Simulation summary

rhombohedral InGa<sub>2</sub>AlO<sub>6</sub> [R3] / DFT-PBEsol (remark: doubtful) / hole mass (harmonic mean over directions): 1.610 m_e
tetragonal CsRb<sub>2</sub>TaO<sub>8</sub> [I-42m] / DFT (LDA) (remark: doubtful) / hole mass (harmonic mean over directions): 3.833 m_e
rhombohedral WSSe [R3m] / PBE+D3(BJ) / hole mass (harmonic mean over directions): 0.702 m_e
Bi2Sc2S3Te3 [Cm] / optB88-vdW / hole mass (harmonic mean over directions): 0.606 m_e / shear modulus (Hill average): 19.37 GPa / Young's modulus (Hill average): 48.76 GPa / highest zone-centre vibration of the computed cell: 264.6 cm⁻¹